First-principles data

According to r2SCAN meta-GGA, a sheet of ordered In₀.₅Ga₀.₅Te (remark: doubtful: it includes the strain energy of another functional's geometry) has a formation enthalpy of -0.43 eV/atom.
At the GGA-PBE level, Co₃Ti₃GeSi₂ (P6̄2m, #189) (under uniaxial strain of +2% in the [11̄00] direction, other dimensions fixed) shows a density of states within about 0.2 eV of the Fermi energy of 0.791 states/eV per atom, a spin polarisation near the Fermi level of 3.38 %, a maximum spin magnetic moment on a single atom of 0.135 Bohr magnetons, an energy difference ΔE with respect to the unstrained lattice of 4.443 meV/atom and a uniaxial stress (+ tensile, − compressive) of 5.337 GPa.
According to GGA-PBEsol, WTiO4 (Cmmm) (+1.5% biaxial strain in the (001) plane) has a density of states within about 0.2 eV of the Fermi energy of 0.588 states/eV per atom, an energy difference ΔE with respect to the unstrained lattice of 6.078 meV/atom and a mean in-plane stress (negative in compression) of 6.350 GPa.
According to GGA-PBE, Sr2AlTaO6 (P4/mmm) (+1.2% shear strain between [001] and [100]) (remark: doubtful) has a conduction-band effective mass of 0.42 m₀.
At the rev-vdW-DF2 level, RePdTe₄ (P3̄m1, #164) shows a density of states within about 0.2 eV of the Fermi energy of 0.901 states/eV per atom.
According to r2SCAN meta-GGA, AgNaCl₂ (P3m1, #156) has a conduction-band effective mass of 0.43 m₀.
At the LAK level, Sn₇Ge₃Si₂ (P3m1, #156) (under uniaxial strain of -2.4% in the [11̄00] direction, other dimensions fixed) shows a calculated Eg of 0.00 eV.
At the r²SCAN+rVV10 level, Zn₃Pd (P6̄m2, #187) (lattice parameters set to PdAg₃ values) shows a calculated Eg of 0.00 eV.
According to GGA-PBE, SnC2O6 (C222) has a formation enthalpy of -0.97 eV/atom.
According to PBE+U, Fe₅SbO₈ (C2, #5) has a magnetic moment of 0.00 μB per atom.
At the DFT-LDA level, Cu₂NI (I4̄m2, #119) (at 8 GPa) shows a lattice constant a of 3.474 angstrom, a c-axis lattice parameter of 11.55 angstrom, a D_calc of 6.386 g/cc, a mean nearest-neighbor separation of 1.959 angstrom, a minimum first-shell distance around I of 2.494 angstrom and a first-shell I bond distance (max.) of 2.494 angstrom.
According to SevenNet-l3i5+D3(BJ) (machine-learned potential), AlTlZnO₄ (R3m, #160) (remark: without LO-TO splitting) has a highest Γ-point phonon frequency of 632 cm^-1.
At the GGA-PBE level, PtBe₁₂ (I4/mmm, #139) ([001] axis strained uniaxially by +1.5%) shows a density of states within about 0.4 eV of the Fermi energy of 0.153 states/eV per atom, an energy difference ΔE with respect to the unstrained lattice of 1.773 meV/atom and a uniaxial stress (+ tensile, − compressive) of 4.305 GPa.
According to r2SCAN meta-GGA, SbNbO4 (Cmmm) (at 4 GPa) (remark: without LO-TO splitting) has a highest Γ-point phonon frequency of 677 cm^-1.
At the rVV10 level, 1T-chromium ditelluride shows a lowest q = 0 optical phonon frequency ν_opt (minus sign if imaginary) of 99.09 cm^-1.
According to SevenNet-0 (machine-learned potential), HfTiW2Si4 (Pmm2) (remark: without LO-TO splitting) has a highest Γ-point phonon frequency of 430 cm^-1.